hexagonal Sn<sub>6</sub>Ti<sub>6</sub>Zr (P6/mmm) / r2SCAN / Zr-site V<sub>zz</sub> -3.88 ×10²¹ V/m² / (V<sub>xx</sub> − V<sub>yy</sub>)/V<sub>zz</sub> at the Zr site 0.00 / size of the Zr NMR quadrupolar coupling C<sub>Q</sub> 16.5 MHz / maximum zirconium nuclear quadrupole resonance (NQR) frequency 4.96 MHz / Ti-site V<sub>zz</sub> -3.87 ×10²¹ V/m² / (V<sub>xx</sub> − V<sub>yy</sub>)/V<sub>zz</sub> at the Ti site 0.52
triclinic Sn<sub>2</sub>InYCl<sub>8</sub> (P-1) / r2SCAN+rVV10 / Sn-site V<sub>zz</sub> -14.1 ×10²¹ V/m² / (V<sub>xx</sub> − V<sub>yy</sub>)/V<sub>zz</sub> at the Sn site 0.19
monoclinic Ir<sub>2</sub>La<sub>2</sub>Si<sub>2</sub>B (C2/m) / r2SCAN / B-site V<sub>zz</sub> -2.37 ×10²¹ V/m² / (V<sub>xx</sub> − V<sub>yy</sub>)/V<sub>zz</sub> at the B site 0.09 / size of the B NMR quadrupolar coupling C<sub>Q</sub> 2.32 MHz / maximum boron nuclear quadrupole resonance (NQR) frequency 1.16 MHz
tetragonal BiCaS<sub>2</sub>F (P4/nmm) / r2SCAN+rVV10 / Ca-site V<sub>zz</sub> 1.83 ×10²¹ V/m² / (V<sub>xx</sub> − V<sub>yy</sub>)/V<sub>zz</sub> at the Ca site 0.00 / size of the Ca NMR quadrupolar coupling C<sub>Q</sub> 1.80 MHz / maximum calcium nuclear quadrupole resonance (NQR) frequency 0.386 MHz / Bi-site V<sub>zz</sub> -52.8 ×10²¹ V/m² / (V<sub>xx</sub> − V<sub>yy</sub>)/V<sub>zz</sub> at the Bi site 0.00
CaRh4Ga2Si (R-3m) / r2SCAN / Ca-site V<sub>zz</sub> -3.24 ×10²¹ V/m² / (V<sub>xx</sub> − V<sub>yy</sub>)/V<sub>zz</sub> at the Ca site 0.00 / size of the Ca NMR quadrupolar coupling C<sub>Q</sub> 3.19 MHz / maximum calcium nuclear quadrupole resonance (NQR) frequency 0.684 MHz / Ga-site V<sub>zz</sub> 7.26 ×10²¹ V/m² / (V<sub>xx</sub> − V<sub>yy</sub>)/V<sub>zz</sub> at the Ga site 0.00
orthorhombic PdBa<sub>2</sub> (Pnnm) / r2SCAN / Ba-site V<sub>zz</sub> 4.58 ×10²¹ V/m² / (V<sub>xx</sub> − V<sub>yy</sub>)/V<sub>zz</sub> at the Ba site 0.66 / size of the Ba NMR quadrupolar coupling C<sub>Q</sub> 26.1 MHz / maximum barium nuclear quadrupole resonance (NQR) frequency 14.0 MHz / Pd-site V<sub>zz</sub> -2.27 ×10²¹ V/m² / (V<sub>xx</sub> − V<sub>yy</sub>)/V<sub>zz</sub> at the Pd site 0.97
hexagonal Al<sub>3</sub>Au<sub>2</sub>PdHf<sub>3</sub> (P-62m) / r2SCAN / Hf-site V<sub>zz</sub> -15.5 ×10²¹ V/m² / (V<sub>xx</sub> − V<sub>yy</sub>)/V<sub>zz</sub> at the Hf site 0.83 / size of the Hf NMR quadrupolar coupling C<sub>Q</sub> 1261 MHz / maximum hafnium nuclear quadrupole resonance (NQR) frequency 250 MHz / Pd-site V<sub>zz</sub> -4.17 ×10²¹ V/m² / (V<sub>xx</sub> − V<sub>yy</sub>)/V<sub>zz</sub> at the Pd site 0.00
tetragonal Ru<sub>2</sub>BaBP (I4mm) / r2SCAN / Ba-site V<sub>zz</sub> -18.5 ×10²¹ V/m² / (V<sub>xx</sub> − V<sub>yy</sub>)/V<sub>zz</sub> at the Ba site 0.00 / size of the Ba NMR quadrupolar coupling C<sub>Q</sub> 106 MHz / maximum barium nuclear quadrupole resonance (NQR) frequency 52.8 MHz / Ru-site V<sub>zz</sub> 12.4 ×10²¹ V/m² / (V<sub>xx</sub> − V<sub>yy</sub>)/V<sub>zz</sub> at the Ru site 0.17
cubic Be<sub>4</sub>Na<sub>10</sub>Si<sub>4</sub>O<sub>17</sub> (P-43m) / r2SCAN / Be-site V<sub>zz</sub> 0.196 ×10²¹ V/m² / (V<sub>xx</sub> − V<sub>yy</sub>)/V<sub>zz</sub> at the Be site 0.00 / size of the Be NMR quadrupolar coupling C<sub>Q</sub> 0.251 MHz / maximum beryllium nuclear quadrupole resonance (NQR) frequency 0.126 MHz / Si-site V<sub>zz</sub> -2.18 ×10²¹ V/m² / (V<sub>xx</sub> − V<sub>yy</sub>)/V<sub>zz</sub> at the Si site 0.00
Ca2AgSn2 (P4/mbm) / r2SCAN / Ca-site V<sub>zz</sub> 2.06 ×10²¹ V/m² / (V<sub>xx</sub> − V<sub>yy</sub>)/V<sub>zz</sub> at the Ca site 0.03 / size of the Ca NMR quadrupolar coupling C<sub>Q</sub> 2.03 MHz / maximum calcium nuclear quadrupole resonance (NQR) frequency 0.435 MHz / Ag-site V<sub>zz</sub> 9.98 ×10²¹ V/m² / (V<sub>xx</sub> − V<sub>yy</sub>)/V<sub>zz</sub> at the Ag site 0.00
tetragonal Ru<sub>5</sub>ZrSc<sub>4</sub> (P4/mmm) / r2SCAN / Zr-site V<sub>zz</sub> -0.45 ×10²¹ V/m² / (V<sub>xx</sub> − V<sub>yy</sub>)/V<sub>zz</sub> at the Zr site 0.00 / size of the Zr NMR quadrupolar coupling C<sub>Q</sub> 1.92 MHz / maximum zirconium nuclear quadrupole resonance (NQR) frequency 0.577 MHz
triclinic Cr<sub>2</sub>FeCuO<sub>7</sub> (P1) / r2SCAN+U / Cu-site V<sub>zz</sub> -15.6 ×10²¹ V/m² / (V<sub>xx</sub> − V<sub>yy</sub>)/V<sub>zz</sub> at the Cu site 0.52 / size of the Cu NMR quadrupolar coupling C<sub>Q</sub> 83.1 MHz / maximum copper nuclear quadrupole resonance (NQR) frequency 43.4 MHz / Fe-site V<sub>zz</sub> -4.39 ×10²¹ V/m² / (V<sub>xx</sub> − V<sub>yy</sub>)/V<sub>zz</sub> at the Fe site 0.64
tetragonal AlTi<sub>2</sub>ScC (P4/mmm) / r2SCAN / C-site V<sub>zz</sub> 0.61 ×10²¹ V/m² / (V<sub>xx</sub> − V<sub>yy</sub>)/V<sub>zz</sub> at the C site 0.00
orthorhombic InAu<sub>3</sub>Mg<sub>2</sub>Gd<sub>3</sub> (Amm2) / r2SCAN / Mg-site V<sub>zz</sub> 0.30 ×10²¹ V/m² / (V<sub>xx</sub> − V<sub>yy</sub>)/V<sub>zz</sub> at the Mg site 0.08 / size of the Mg NMR quadrupolar coupling C<sub>Q</sub> 1.44 MHz / maximum magnesium nuclear quadrupole resonance (NQR) frequency 0.432 MHz / In-site V<sub>zz</sub> -6.26 ×10²¹ V/m² / (V<sub>xx</sub> − V<sub>yy</sub>)/V<sub>zz</sub> at the In site 0.56
hexagonal Ba<sub>3</sub>AsP<sub>2</sub> (P-62m) / r2SCAN+rVV10 / As-site V<sub>zz</sub> 27.1 ×10²¹ V/m² / (V<sub>xx</sub> − V<sub>yy</sub>)/V<sub>zz</sub> at the As site 0.00 / size of the As NMR quadrupolar coupling C<sub>Q</sub> 204 MHz / maximum arsenic nuclear quadrupole resonance (NQR) frequency 102 MHz / P-site V<sub>zz</sub> 11.8 ×10²¹ V/m² / (V<sub>xx</sub> − V<sub>yy</sub>)/V<sub>zz</sub> at the P site 0.00
rhombohedral Bi<sub>2</sub>SrK<sub>7</sub>B<sub>15</sub>O<sub>30</sub> (R32) / r2SCAN / Sr-site V<sub>zz</sub> -12.9 ×10²¹ V/m² / (V<sub>xx</sub> − V<sub>yy</sub>)/V<sub>zz</sub> at the Sr site 0.00 / size of the Sr NMR quadrupolar coupling C<sub>Q</sub> 95.5 MHz / maximum strontium nuclear quadrupole resonance (NQR) frequency 15.9 MHz / Bi-site V<sub>zz</sub> -2.88 ×10²¹ V/m² / (V<sub>xx</sub> − V<sub>yy</sub>)/V<sub>zz</sub> at the Bi site 0.00
orthorhombic PdRh<sub>6</sub>Nb<sub>5</sub> (Immm) / r2SCAN / Pd-site V<sub>zz</sub> -4.81 ×10²¹ V/m² / (V<sub>xx</sub> − V<sub>yy</sub>)/V<sub>zz</sub> at the Pd site 0.23 / size of the Pd NMR quadrupolar coupling C<sub>Q</sub> 76.7 MHz / maximum palladium nuclear quadrupole resonance (NQR) frequency 22.8 MHz
monoclinic ScYO<sub>2</sub>S (P2<sub>1</sub>/m) / r2SCAN / S-site V<sub>zz</sub> -2.00 ×10²¹ V/m² / (V<sub>xx</sub> − V<sub>yy</sub>)/V<sub>zz</sub> at the S site 0.99 / size of the S NMR quadrupolar coupling C<sub>Q</sub> 3.35 MHz / maximum sulfur nuclear quadrupole resonance (NQR) frequency 1.93 MHz
Sc4PbC2S (P-6m2) / r2SCAN / Pb-site V<sub>zz</sub> -84.4 ×10²¹ V/m² / (V<sub>xx</sub> − V<sub>yy</sub>)/V<sub>zz</sub> at the Pb site 0.00 / C-site V<sub>zz</sub> 0.41 ×10²¹ V/m² / (V<sub>xx</sub> − V<sub>yy</sub>)/V<sub>zz</sub> at the C site 0.00 / S-site V<sub>zz</sub> 2.19 ×10²¹ V/m² / (V<sub>xx</sub> − V<sub>yy</sub>)/V<sub>zz</sub> at the S site 0.00
monoclinic NpPaZn<sub>2</sub>O<sub>8</sub> (C2/m) / r2SCAN / Zn-site V<sub>zz</sub> -8.16 ×10²¹ V/m² / (V<sub>xx</sub> − V<sub>yy</sub>)/V<sub>zz</sub> at the Zn site 0.29 / size of the Zn NMR quadrupolar coupling C<sub>Q</sub> 24.1 MHz / maximum zinc nuclear quadrupole resonance (NQR) frequency 7.11 MHz / Pa-site V<sub>zz</sub> 68.7 ×10²¹ V/m² / (V<sub>xx</sub> − V<sub>yy</sub>)/V<sub>zz</sub> at the Pa site 0.28
orthorhombic Li<sub>5</sub>NBr<sub>2</sub> (Immm) / r2SCAN / N-site V<sub>zz</sub> -0.74 ×10²¹ V/m² / (V<sub>xx</sub> − V<sub>yy</sub>)/V<sub>zz</sub> at the N site 0.28 / size of the N NMR quadrupolar coupling C<sub>Q</sub> 0.365 MHz / maximum nitrogen nuclear quadrupole resonance (NQR) frequency 0.299 MHz / Br-site V<sub>zz</sub> -2.59 ×10²¹ V/m² / (V<sub>xx</sub> − V<sub>yy</sub>)/V<sub>zz</sub> at the Br site 0.31
orthorhombic VSnMnSe<sub>3</sub> (Cmcm) / r2SCAN / Mn-site V<sub>zz</sub> 2.00 ×10²¹ V/m² / (V<sub>xx</sub> − V<sub>yy</sub>)/V<sub>zz</sub> at the Mn site 0.75 / size of the Mn NMR quadrupolar coupling C<sub>Q</sub> 16.0 MHz / maximum manganese nuclear quadrupole resonance (NQR) frequency 4.40 MHz / Sn-site V<sub>zz</sub> 10.5 ×10²¹ V/m² / (V<sub>xx</sub> − V<sub>yy</sub>)/V<sub>zz</sub> at the Sn site 0.47
orthorhombic C<sub>9</sub>H<sub>8</sub>N<sub>2</sub>O<sub>7</sub> (Fdd2) / r2SCAN+rVV10 / N-site V<sub>zz</sub> 12.4 ×10²¹ V/m² / (V<sub>xx</sub> − V<sub>yy</sub>)/V<sub>zz</sub> at the N site 0.85 / size of the N NMR quadrupolar coupling C<sub>Q</sub> 6.14 MHz / maximum nitrogen nuclear quadrupole resonance (NQR) frequency 5.91 MHz
monoclinic MnGe<sub>2</sub>F<sub>6</sub> (C2/c) / r2SCAN+U+rVV10 / Mn-site V<sub>zz</sub> 5.24 ×10²¹ V/m² / (V<sub>xx</sub> − V<sub>yy</sub>)/V<sub>zz</sub> at the Mn site 0.45 / size of the Mn NMR quadrupolar coupling C<sub>Q</sub> 41.8 MHz / maximum manganese nuclear quadrupole resonance (NQR) frequency 12.1 MHz / Ge-site V<sub>zz</sub> -19.1 ×10²¹ V/m² / (V<sub>xx</sub> − V<sub>yy</sub>)/V<sub>zz</sub> at the Ge site 0.16